DFT results

AlInGa10Te10Se2, sheet by r²SCAN (remark: doubtful: it includes the strain energy of another functional's geometry) => energy of mixing from InGa5Te5Se and AlGa5Te5Se as such sheets 0.282 meV/atom